First-principles data

SevenNet-l3i5+D3(BJ) (machine-learned potential) run on Cd2MgS4Zn in R3m, rhombohedral finished: stiffness matrix element C44 = 13.25 GPa, ν_VRH = 0.381, longitudinal sound velocity vl (polycrystalline) = 4.580 km s⁻¹, speed of sound (shear waves, polycrystal) = 2.007 km s⁻¹, Debye temperature from elastic constants = 237.4 K
PET-OMAD-S (machine-learned potential) run on TiCu8 in I4/mmm finished: stiffness matrix element C44 = 84.66 GPa, ν_VRH = 0.359, longitudinal sound velocity vl (polycrystalline) = 4.998 km s⁻¹, speed of sound (shear waves, polycrystal) = 2.347 km s⁻¹, Debye temperature from elastic constants = 344.7 K